Simulation summary

We ran DFT-r2SCAN on scandium niobium oxide (ScNb2O6) (P42/mnm) and found that its calculated density is 5.07 g/cm3, its energy above the lowest-energy combination of other phases is 49 meV atom⁻¹, its E_coh per atom is 6.89 eV/atom and its electronic DOS g(EF) is 0.19 per eV per atom. We ran DFT-r2SCAN on potassium magnesium oxide (K2MgO2) (Ibam) and found that its calculated density is 2.65 g/cm3, its energy above the lowest-energy combination of other phases is 11 meV atom⁻¹ and its E_coh per atom is 3.71 eV/atom. When GdNiGe3 (Cmmm) is calculated with DFT-r2SCAN, the calculated density is 7.97 g/cm3, the energy above the lowest-energy combination of other phases is -6 meV atom⁻¹, the E_coh per atom is 4.66 eV/atom and the electronic DOS g(EF) is 0.24 per eV per atom. We ran DFT-r2SCAN on intermetallic LaAg3Au (P21/m) and found that its calculated density is 10.17 g/cm3, its energy above the lowest-energy combination of other phases is 16 meV atom⁻¹, its E_coh per atom is 3.56 eV/atom and its electronic DOS g(EF) is 0.55 per eV per atom. When LiN3Si2 (Cmc21) is calculated with DFT-r2SCAN, the calculated density is 3.01 g/cm3, the energy above the lowest-energy combination of other phases is -109 meV atom⁻¹ and the E_coh per atom is 5.53 eV/atom. We ran DFT-r2SCAN on PdCu6 (R-3m) and found that its calculated density is 9.63 g/cm3, its energy above the lowest-energy combination of other phases is 44 meV atom⁻¹, its E_coh per atom is 3.93 eV/atom and its electronic DOS g(EF) is 0.29 per eV per atom. We ran r2SCAN+rVV10 on In5As3S3 (Pmm2) and found that its calculated density is 4.83 g/cm3, its energy above the lowest-energy combination of other phases is 55 meV atom⁻¹ and its E_coh per atom is 3.37 eV/atom. We ran DFT-r2SCAN on CN3Zr6 (R3) and found that its calculated density is 6.79 g/cm3, its energy above the lowest-energy combination of other phases is 86 meV atom⁻¹, its E_coh per atom is 6.97 eV/atom and its electronic DOS g(EF) is 0.61 per eV per atom. We ran DFT-PBEsol on intermetallic In5Bi (R32) and found that its calculated density is 8.10 g/cm3, its energy above the lowest-energy combination of other phases is 21 meV atom⁻¹ and its electronic DOS g(EF) is 0.48 per eV per atom. We ran DFT-r2SCAN on AgScSe2 (R3m) and found that its calculated density is 5.42 g/cm3, its energy above the lowest-energy combination of other phases is 8 meV atom⁻¹ and its E_coh per atom is 4.26 eV/atom. As measured, AgScSe2 (orthorhombic, AgErSe2 type, P212121) has a density of 5.33 g/cm³ (X-ray density). When calcium aluminum niobium oxide (Ca2AlNbO6) (P21/c) is calculated with r2SCAN+rVV10, the calculated density is 4.48 g/cm3, the energy above the lowest-energy combination of other phases is -34 meV atom⁻¹ and the E_coh per atom is 6.55 eV/atom. We ran DFT-r2SCAN on sodium nickel hydride (NaNi3H6) (C2/m) and found that its calculated density is 3.73 g/cm3, its energy above the lowest-energy combination of other phases is -3 meV atom⁻¹, its E_coh per atom is 3.03 eV/atom and its electronic DOS g(EF) is 0.21 per eV per atom. When intermetallic Fe3Ni (P4/mmm) is calculated with DFT-r2SCAN, the calculated density is 8.12 g/cm3, the energy above the lowest-energy combination of other phases is 27 meV atom⁻¹, the E_coh per atom is 4.69 eV/atom and the electronic DOS g(EF) is 0.78 per eV per atom. We ran DFT-r2SCAN on intermetallic CrIr3 (Pm-3m) and found that its calculated density is 18.94 g/cm3, its energy above the lowest-energy combination of other phases is -38 meV atom⁻¹, its E_coh per atom is 6.44 eV/atom and its electronic DOS g(EF) is 0.70 per eV per atom. When Se3Si4 (Pmmn) is calculated with DFT-r2SCAN, the calculated density is 3.33 g/cm3, the E_coh per atom is 4.01 eV/atom and the electronic DOS g(EF) is 0.039 per eV per atom. When FeCo4Al (C2/m) is calculated with r2SCAN+rVV10, the calculated density is 7.79 g/cm3, the energy above the lowest-energy combination of other phases is 60 meV atom⁻¹, the E_coh per atom is 4.97 eV/atom and the electronic DOS g(EF) is 0.73 per eV per atom. When Zr23IrN12 (Pmm2) is calculated with DFT-r2SCAN, the calculated density is 7.12 g/cm3, the energy above the lowest-energy combination of other phases is 120 meV atom⁻¹, the E_coh per atom is 6.74 eV/atom and the electronic DOS g(EF) is 0.44 per eV per atom. When intermetallic ScPtCu2 (Pmmn) is calculated with DFT-r2SCAN, the calculated density is 10.46 g/cm3, the energy above the lowest-energy combination of other phases is 47 meV atom⁻¹, the E_coh per atom is 4.99 eV/atom and the electronic DOS g(EF) is 0.40 per eV per atom. We ran DFT-r2SCAN on manganese scandium oxide (Mn2ScO5) (Cmcm) and found that its calculated density is 4.28 g/cm3, its energy above the lowest-energy combination of other phases is 57 meV atom⁻¹, its E_coh per atom is 5.66 eV/atom and its electronic DOS g(EF) is 0.13 per eV per atom. We ran DFT-r2SCAN on intermetallic LaPt2Zn9 (I41/amd) and found that its calculated density is 9.62 g/cm3, its energy above the lowest-energy combination of other phases is -8 meV atom⁻¹, its E_coh per atom is 2.86 eV/atom and its electronic DOS g(EF) is 0.46 per eV per atom. We ran rev-vdW-DF2 on HI2Tm (P63/mmc) and found that its calculated density is 6.90 g/cm3 and its energy above the lowest-energy combination of other phases is -53 meV atom⁻¹. When intermetallic SrNi3 (R-3m) is calculated with DFT-r2SCAN, the calculated density is 7.11 g/cm3, the energy above the lowest-energy combination of other phases is 76 meV atom⁻¹, the E_coh per atom is 3.88 eV/atom and the electronic DOS g(EF) is 0.74 per eV per atom. When tantalum ruthenium silicide (Ta11RuSi24) (C2) is calculated with DFT-r2SCAN, the calculated density is 8.95 g/cm3, the energy above the lowest-energy combination of other phases is 27 meV atom⁻¹, the E_coh per atom is 6.16 eV/atom and the electronic DOS g(EF) is 0.22 per eV per atom. When half-Heusler MgNiSb is calculated with DFT-r2SCAN, the calculated density is 6.20 g/cm3, the energy above the lowest-energy combination of other phases is -51 meV atom⁻¹, the E_coh per atom is 3.40 eV/atom and the electronic DOS g(EF) is 0.48 per eV per atom. We ran DFT-r2SCAN on cerium nickel silicide (CeNi2Si2) (I4/mmm) and found that its calculated density is 6.78 g/cm3, its energy above the lowest-energy combination of other phases is 15 meV atom⁻¹, its E_coh per atom is 5.33 eV/atom and its electronic DOS g(EF) is 0.75 per eV per atom. We ran DFT-r2SCAN on magnesium chromium oxide (MgCr2O4) (Fd-3m) and found that its calculated density is 4.42 g/cm3, its energy above the lowest-energy combination of other phases is -48 meV atom⁻¹ and its E_coh per atom is 5.50 eV/atom. In the lab, MgCr2O4 (Fd-3m) shows a density of 4.39 g/cm³ (magnesiochromite (spinel)). When Ag2CdSiTe4 (I-42m) is calculated with r2SCAN+rVV10, the calculated density is 5.81 g/cm3, the energy above the lowest-energy combination of other phases is 13 meV atom⁻¹ and the E_coh per atom is 2.99 eV/atom. When 2H-CuFeO2 is calculated with r2SCAN+U, the calculated density is 5.48 g/cm3 and the energy above the lowest-energy combination of other phases is 7 meV atom⁻¹. When CuFeO2 (delafossite, R-3m) is measured, the density is 5.41 g/cm³. We ran DFT-r2SCAN on rubidium cadmium oxide (Rb2CdO2) (Pbcn) and found that its calculated density is 4.94 g/cm3, its energy above the lowest-energy combination of other phases is -23 meV atom⁻¹ and its E_coh per atom is 2.90 eV/atom. When copper gold fluoride (CuAuF5) (P-1) is calculated with DFT-r2SCAN, the calculated density is 6.16 g/cm3, the energy above the lowest-energy combination of other phases is -2 meV atom⁻¹ and the E_coh per atom is 3.14 eV/atom. We ran r2SCAN+rVV10 on FeAl3 (P42/mnm) and found that its calculated density is 3.74 g/cm3, its energy above the lowest-energy combination of other phases is 26 meV atom⁻¹ and its E_coh per atom is 4.23 eV/atom. In the lab, FeAl3 (monoclinic, C2/m) shows a density of 3.95 g/cm³. We ran DFT-r2SCAN on intermetallic Ni3Cu4Zn (C2/m) and found that its calculated density is 9.20 g/cm3, its energy above the lowest-energy combination of other phases is 39 meV atom⁻¹, its E_coh per atom is 3.90 eV/atom and its electronic DOS g(EF) is 0.55 per eV per atom.